DFT results

[GGA-PBE] YSc2In2N5 (C2/m), (100) surface, 9.5 Å film: surface energy = 1.99 J/m2
[GGA-PBE] Mn2SiGe (P21), (001) surface, 9.2 Å film: surface energy = 1.80 J/m2
[GGA-PBEsol] (001)-oriented Mg2AgSn2 surface (I41/amd), thickness t = 5.2 Å: surface energy = 0.71 J/m2
[GGA-PBE] (010)-oriented Ta2NbTe6 surface (Cm), thickness t = 3.6 Å: surface energy = 0.40 J/m2
[DFT-LDA] (11-20)-oriented TaN surface (P-6m2), thickness t = 7.3 Å: surface energy = 3.63 J/m2
[GGA-PBEsol] (11-20)-oriented HfSi surface (P63/mmc), thickness t = 5.6 Å (remark: doubtful: it includes the strain energy of another functional's geometry): surface energy = 1.95 J/m2
[DFT-LDA] CaCo2P2 (I4/mmm), (100) surface, 7.6 Å film (remark: doubtful: it includes the strain energy of another functional's geometry): surface energy = 1.64 J/m2
[SevenNet-l3i5 (machine-learned potential)] Cd2SSe (R-3m), (11-20) surface, 7.9 Å film: surface energy = 0.40 J/m2
[PET-OMat-S (machine-learned potential)] ilmenite-type ZnSnO3 (R-3), (0001) surface, 9.5 Å film: surface energy = 0.35 J/m2
[MACE-MPA-0 (machine-learned potential)] RuPd2NiGe2 (P-4m2), (001) surface, 6.4 Å film: surface energy = 1.14 J/m2
[r2SCAN+D4] InGaAs2 (P3m1), (11-20) surface, 10.5 Å film (remark: doubtful: it includes the strain energy of another functional's geometry): surface energy = 0.59 J/m2
[GGA-PBEsol] (100)-oriented Sc4InN5 surface (C2/m), thickness t = 18.4 Å: surface energy = 3.31 J/m2